Computed values

crystal  symmetry  system  theory  remark  result
bare AlN(101̄0) surface  -  surface Al atom (bonded to 3 N, and to Ru of the adsorbate; 0.3 Å above the adsorbate-free surface's top heavy atom) beside intact adsorbed Ru(EtCp)2, surface concentration Γ = 0.59 nm⁻²  r2SCAN on r2SCAN+rVV10 geometries  partly dissociated, with a bond stretched by over 18%  Bader charge of Al (ground state) 2.24 e; Bader charge of Al (with the core hole, counting its charge) 1.91 e
CO₂ on the bare GaN(101̄0) surface  -  non-dissociative adsorption, θ = 1.01 nm⁻²  HSE06-D3//r2SCAN+rVV10  not checked against measurements  adsorption energy (negative if bound) -1.84 eV
a regular Si-Si bond near the interface of Si4O5N2 on Si(001)  -  1.0 Å into the Si from interface 1, total charge 0, reaction: Si-Si + H2S → Si-SH + H-Si  RPBE  one path at one site in one model; not checked against measurements  forward barrier 1.90 eV; reverse barrier 0.95 eV; reaction energy (final less initial state) 0.94 eV
NiAl  Pm-3m  randomly placed Si atoms on Al sites, 25.0 per 100 lattice sites, or 50% of the Al sites  LDA on PBEsol geometries  -  density of states at the Fermi level 0.26 states/(eV atom)
amorphous indium-zinc oxide (2:1 In:Zn)  -  O atom (bonded to 2 In and 2 Zn; 2.57 Å from the defect) at an O vacancy holding two H (charge +2; as one H on metal and a hydroxyl; the missing O was bonded to 4 In; nearest metals In at 2.1 Å, In at 2.3 Å, In at 2.3 Å, In at 2.7 Å and Zn at 3.7 Å)  LAK on r2SCAN geometries  such values missed their lab check; a learned potential made the glass  quadrupole coupling C_Q of ¹⁷O 3.32 MHz
cobalt (Co)  Fm3̄m  adsorbed atomic C on the (111) surface, (1×1) (332) vicinal, B step (close-packed, triangular microfacet), w = 11.3 Å, step-site C with 1 + 2 + 2 Co neighbours (foot + terrace + edge), C spacing along the step 7.3 Å  RPBE on rescaled PBEsol geometries  not checked against measurements; a single point with large forces left, so relaxing it would change the energy  energy relative to its best terrace site -0.27 eV
perovskite-type CaTiO₃ in which sodium replaces 4 of the calcium atoms and niobium replaces 4 of the titanium atoms in 8 formula units  -  one SQS realization, zero-stress geometry, s.g. P1, a ≤ b ≤ c in pseudocubic notation  r2SCAN+rVV10  not checked against measurements  lattice constant a 3.836 Å; lattice constant b 3.850 Å; lattice constant c 3.856 Å; volume per formula unit 56.93 Å³
HfZrO4  Pc  interstitial N, net spin 0 μB at charge +3 and 1 μB at charge +2, in a metastable form at charge +2  DD-r2SCAN  the carrier changes its orbital on the way; one vibration describes it poorly; the host also self-traps holes; such barriers missed their lab check, and real ones can be far lower  classical capture barrier from the configuration-coordinate curves (hole capture at charge +2) 0.01 eV
bilayer of BiTeI (Te-Bi-I from the bottom) on BiTeI (I-Bi-Te from the bottom) sliding from AcB CaB to AcB AbC stacking  -  stacking written from the bottom layer up, anion sites capitalized  r2SCAN+rVV10  this method missed its lab check  width of a shear domain wall (Frenkel-Kontorova model) 2.68 nm
ordered In₀.₂₅Al₀.₇₅P  P4̄3m  Ti-for-Al substitution (Ti_Al), ordered phase of the alloy  DD-RSH-CAM  this method missed its lab check  highest stable charge 1 e; lowest stable charge -1 e
amorphous SiO2 with 4.1 F per nm²  -  etch step (*O)3SiF + COF2(g) → (*O)2SiF2 + *OCOF (COF2 breaking the Si-O back bond), at the Si that starts bonded to F at 1.56, O at 1.61, O at 1.62 and O at 1.64 Å, whose 1.64 Å bond breaks, 1.45 nm² cell  transition-state theory on RPBE//r2SCAN+rVV10  r2SCAN+rVV10 missed its lab check on barriers; one patch of a glass that a learned potential made; one site of one small amorphous model; the surface is metastable, as it has a lower form  log10 of the rate of crossing the barrier in s⁻¹ (from the gas at 1 Torr, per free site, 25 °C) -39.0; log10 of the rate of crossing the barrier in s⁻¹ (from the gas at 1 Torr, per free site, 250 °C) -22.0; log10 of the rate of crossing the barrier in s⁻¹ (from the gas at 1 Torr, per free site, 600 °C) -12.8
zirconium diboride (ZrB₂)  P6/mmm  K-for-Zr substitution (K_Zr), chemical potentials bounded by the elemental phases or spontaneous vacancy formation, competing compounds not considered  RPBE on r2SCAN geometries  not checked against measurements; may not be converged with the cell's size  solution energy (Zr-rich, K from bulk K) 7.44 eV; solution energy (B-rich, K from bulk K) 4.45 eV
SiH₃(NiPr₂) adsorbed on Si₀.₅Ge₀.₅(100) terminated by OH at every dimer Si and H at every dimer Ge, on alternating sides of the row  -  non-dissociative adsorption, θ = 0.82 nm⁻²  r2SCAN+rVV10  not checked against measurements; one random arrangement of the alloy  adsorption energy (negative if bound) -0.73 eV
β-phase Si₃N₄ (0001) surface functionalized with chlorine at 6.0 atoms/nm² and NH at 6.0 groups/nm²  -  etch step (*N)2(*NH)SiCl + HF(g) + H2O(g) → (*N)2SiClF + *NH2 + H2O(g) (HF breaking the Si-N back bond (to *NH), with H2O as the proton's relay), lateral cell size: 1.50 nm²  HSE06-D3(BJ)//r2SCAN+rVV10  r2SCAN+rVV10 missed its lab check on barriers; a lower path may exist; the path runs on past a lower adduct  activation barrier (from the adsorbed state) 2.36 eV; transition-state energy (relative to the separated reactants) 1.69 eV; reverse barrier (from an intermediate) 1.27 eV
amorphous gallium-zinc oxide (2:1 Ga:Zn)  -  O atom (neighbours Ga at 1.83 Å (which has 4 O), Zn at 1.89 Å (3 O), Zn at 2.06 Å (4 O); 3.32 Å from the defect) at an O vacancy (charge 0; the missing O was bonded to 2 Ga and 1 Zn; nearest metals Ga at 1.2 Å, Ga at 1.5 Å, Zn at 2.7 Å, Ga at 3.5 Å and Zn at 3.6 Å)  LAK on r2SCAN geometries  such values missed their lab check; a learned potential made the glass; includes a lasting rearrangement of the glass  quadrupole coupling C_Q of ¹⁷O 5.10 MHz; field-gradient asymmetry η 0.60
Pca2₁ HfO₂ with 12.5% Ti on the cation sites  -  (111) thin film, in-plane biaxial strain -2%, one Hf₂₈Ti₄O₆₄ quasirandom supercell, homogeneous ferroelectric switching with the path passing through the tetragonal polymorph  r2SCAN meta-GGA  the same calculation in r2SCAN+rVV10 missed its lab check; the tetragonal structure is distorted; real films switch at far lower fields  intrinsic coercive field from the path's steepest slope (forward) 8.7 MV/cm; intrinsic coercive field from the path's steepest slope (backward) 27.1 MV/cm
polar dissociation of an isolated Zr(GeH₃)Cl₃ molecule to ZrCl₃⁺ and GeH₃⁻ by electron impact  -  -  CCSD(T)//ωB97X-D3(BJ)  not checked against measurements  thermochemical threshold energy at 0 K 8.64 eV
amorphous gallium-zinc oxide (5:1 Ga:Zn)  -  O atom (bonded to 3 Ga; 1.68 Å from the defect) at interstitial H (charge +1; as a hydroxyl; nearest metals Ga at 2.3 Å, Ga at 2.4 Å, Ga at 2.7 Å, Ga at 2.9 Å and Ga at 3.0 Å)  r2SCAN meta-GGA  not checked against measurements; a learned potential made the glass; without the cell's charged background, about 0.2 eV higher per unit of positive charge; with the core hole its sign may differ  initial-state O 1s binding-energy shift (relative to its element's mean in the defect-free film) 0.22 eV; initial-state O 1s binding-energy shift (relative to the same atom without the defect) 0.03 eV
the reaction CH3C(CH2)OH* → CH3C(CH)OH* + H* on Pt(111)  -  -  rev-vdW-DF2  not checked against measurements  reaction energy (each species adsorbed separately) -0.04 eV
aqueous-phase reaction of HF₂⁻ and NH₄⁺ with the silicon cluster model SiH(OH)₂-SiH₃ that breaks the Si–Si bond  -  1 M pre-complexed etchant, +3 explicit H2O, associative route  PBE0-D3(BJ)/SMD//B3LYP-D4  this method missed its lab check  Gibbs energy of the reactant complex relative to the separated reactants (25 °C) 10.1 kJ/mol; Gibbs energy of the first transition state relative to the separated reactants (Si-F forms, 25 °C) 49.6 kJ/mol; Gibbs energy of the first intermediate relative to the separated reactants (adduct, 25 °C) 35.4 kJ/mol; Gibbs energy of the second transition state relative to the separated reactants (Si-Si breaks, 25 °C) 59.9 kJ/mol; Gibbs energy of the second intermediate relative to the separated reactants (with the bond broken and a new group on the center, 25 °C) 40.6 kJ/mol; Gibbs energy of the product complex relative to the separated reactants (25 °C) -98.5 kJ/mol
baddeleyite-type hafnia  -  pair made of a Ba-for-Hf substitution and an O-site vacancy (Ba_Hf–V_O), charge -3, spin 1/2, on the O site with 3 Hf at a mean 2.08 Å, about C1 symmetry, nucleus: Hf with 6 O at 2.02 to 2.32 Å, 3.25 Å from the atom with the most spin  DD-PBE0 on HSE06 geometries  -  net spin on the atom (in its Voronoi cell) 0.041 electrons
coherent, periodic (001) multilayer of perovskite-phase BaTiO₃ and BaZrO₃  -  1/1 period, free-standing, space group No. 38 (Amm2)  r2SCAN+rVV10  not checked against measurements  largest displacement of O from its ideal site 0.10 Å
single W adatom on one layer of pseudomorphic Ir on Cu(111)  -  -  transition-state theory on RPBE  not checked against measurements; the adatom is metastable, as it's lower once it enters or rearranges the surface; the adatom is partly embedded, or the surface buckles under it; the added element's arrangement is assumed; the prefactor is assumed, and may be tenfold off  rate per path of hopping in the easiest direction (25 °C) 8600 s⁻¹; rate per path of hopping in the easiest direction (100 °C) 650000 s⁻¹; rate per path of hopping in the easiest direction (250 °C) 9.8e+07 s⁻¹; rate per path of hopping in the easiest direction (400 °C) 1.7e+09 s⁻¹
m-zirconium dioxide  -  Fe-for-Zr substitution (Fe_Zr), charge -2, spin 2, about C1 symmetry, nucleus: Zr with 7 O at 1.96 to 2.34 Å, 3.87 Å from the atom with the most spin  r2SCAN on HSE06 geometries  hardly checked against measurements for such a metal; the isotropic part is numerically unsure by about 3 MHz; the isotropic part lacks core polarization; in a test radical the isotropic part was over 25% off the all-electron value  isotropic ⁹¹Zr hyperfine coupling a -1.81 MHz
substitutional Zn on an In site near the amorphous HfO₂/amorphous In₂O₃ interface  -  depth in a-In₂O₃ = 3.1 Å, relative to interface 1  HISS  one site in one model; a metastable level in HSE06; the glass itself may hold the carrier; includes a wider rearrangement of the stack; involves a charge at which the stack's own anions bond to each other; the same calculation in HSE06 missed its lab check  transition level above valence band of amorphous In2O3 (+1/0) 2.47 eV
rutile germania  P4₂/mnm  interstitial K diffusion, path: the lowest for long-range travel along one line, charge +1  r2SCAN meta-GGA  not checked against measurements  lowest principal value of the saddle's elastic dipole less the ground state's orientation average (positive if it expands the crystal) -0.2 eV; middle principal value of the saddle's elastic dipole less the ground state's orientation average (positive if it expands the crystal) 1.9 eV; highest principal value of the saddle's elastic dipole less the ground state's orientation average (positive if it expands the crystal) 3.5 eV
gaseous Mo(CO)5(py)⁺  -  doublet, cation of: pentacarbonyl(pyridine)molybdenum  ωB97X-D3(BJ)  -  shortest Mo-C distance (center to ligand) 2.075 Å; longest Mo-C distance (center to ligand) 2.097 Å; Mo-N distance 2.233 Å; smallest C-Mo-C angle 85 degrees; largest C-Mo-C angle 179 degrees; smallest C-Mo-N angle 91 degrees
carbon (C)  Fd3̄m  substitutional Zn dopant (Zn_C), neutral defect with 2 unpaired electrons, concentration 1 × 10²⁰ cm⁻³  HSE06 (partly with r2SCAN force constants) + T-matrix and Boltzmann transport  the same calculation in r2SCAN missed its lab check; leaves out scattering by the defect's spin or reorientation; rough, as its spin state depends on the k-points  reduction of the lattice thermal conductivity at 300 K 86 %; added thermal resistivity at 300 K 2.4 m K/kW
amorphous indium-gallium oxide (1:1 In:Ga)  -  O atom (bonded to 1 In and 2 Ga; 2.64 Å from the defect) at an O vacancy with one H 2.6 Å away (charge -1; as H on metal; the missing O was bonded to 2 In and 1 Ga; the metals nearest to the vacant site are Ga at 1.6 Å, In at 1.9 Å, In at 2.0 Å, Ga at 3.6 Å and In at 3.7 Å)  r2SCAN meta-GGA  not checked against measurements; a learned potential made the glass; metals trap two of the electrons, and in HSE06 such forms are almost never as stable as charge +1; without the cell's charged background, about 0.2 eV higher per unit of positive charge; with the core hole its sign may differ  initial-state O 1s binding-energy shift (relative to its element's mean in the defect-free film) -0.29 eV; initial-state O 1s binding-energy shift (relative to the same atom without the defect) -0.18 eV
ZB indium phosphide  -  Sr-for-In substitution (Sr_In), q = -1, no scattering by free electrons or holes  r2SCAN + T-matrix and Boltzmann transport  this method missed its lab check on dopants that give free carriers; the defect's scattering is probably a little low  lattice thermal conductivity at 300 K (1e17 defects/cm³) 63.0 W/(m K); lattice thermal conductivity at 300 K (1e18 defects/cm³) 56.1 W/(m K); lattice thermal conductivity at 300 K (1e19 defects/cm³) 39.2 W/(m K); lattice thermal conductivity at 300 K (1e20 defects/cm³) 20.9 W/(m K); lattice thermal conductivity at 300 K (1e21 defects/cm³) 8.90 W/(m K)
α-Al₂O₃ (0001) (hydroxylated, bridging OH: 15.3 nm⁻²)  -  O atom (in H2HfO2; bonded to H and Hf; one of 2 alike) of the adsorbed product of the step O-H* + O-Hf(OH)3* → (O)2Hf(OH)2* + H2O (earlier: HfCl4 binds at O-H and loses Cl as HCl, then H2O replaces the grafted group's Cl with OH, releasing HCl (three times)), surface concentration Γ = 0.73 nm⁻²  PBEsol ΔSCF on r2SCAN+rVV10 geometries  its lab check passed, but had no case like this; the product may have lower forms  core-level O 1s binding-energy shift (relative to the substrate's own line) 1.31 eV
decomposition of IrCl(CO)* to IrCl* + CO* on I-covered Al/Ir-terminated IrAl(110) at 4.9 I/nm²  -  periodic surface cell of 1.02 square nanometres  r2SCAN+rVV10//rev-vdW-DF2  this method puts whole depositions too far uphill  reaction energy (each species adsorbed separately) -0.36 eV